Simulation summary

r2SCAN+U run on A-site-ordered perovskite Cr4Cu3LaO12 finished: theoretical density = 6.18 g/cc, energy above the convex hull of competing phases = -19 meV per atom
r2SCAN run on Hf3CSb in Pm-3m finished: theoretical density = 12.16 g/cc, energy above the convex hull of competing phases = 399 meV per atom, E_coh per atom = 6.24 eV atom⁻¹, DOS at the Fermi level = 0.81 per eV per atom
r2SCAN+rVV10 run on ordered Mg0.25Cd0.75Se in P-43m, cubic finished: theoretical density = 5.06 g/cc, energy above the convex hull of competing phases = 8 meV per atom, E_coh per atom = 2.98 eV atom⁻¹
r2SCAN run on GaIr3U2 in P6_3/mmc, hexagonal finished: theoretical density = 17.70 g/cc, energy above the convex hull of competing phases = -36 meV per atom, E_coh per atom = 6.61 eV atom⁻¹, DOS at the Fermi level = 0.84 per eV per atom